Simulation summary

## Mo (space group Im-3m), (001) surface, 6.3 Å film
PBE results
work function: 3.82 eV
experimental value: work function 4.5 eV (single crystal, (001) face, thermionic emission)

## ordered Sn₀.₅Ge₀.₅Bi₂Se₄, Pb-on-Bi substitution (PbBi) (site 3 of 4) in a sheet, 25% Pb doping
LDA results
remark: doubtful
work function: 5.71 eV

## Ag (0001) surface (space group R3̄m), 21.3 Å thick layer
r2SCAN+D4 results
remark: doubtful
work function: 4.48 eV
experimental value: Ag (phase not stated): work function 4.26 eV (relatively uncertain value, photoemission)

## WMoS4, In substituting for W in a sheet, 1 in 6
PBE results
work function: 5.51 eV